Calculated properties

We ran HSE06@PBE on wurtzite MgO in P63mc and found that its calculated lowest direct bandgap is 5.150 eV. In the lab, MgO (Fm-3m) shows a band gap of 7.8 eV (direct). When MoTi in Cmmm is calculated with MACE-MPA-0 (machine-learned potential), the formation energy is -0.1 eV per atom.